First-principles data

La4Rh3 (I-43d)
functional: vdW-DF3-opt2
remark: doubtful: the average over energy may be far from the value at the Fermi level itself, and can even change the other way
density of states within about 0.4 eV of the Fermi energy: 0.584 states/eV per atom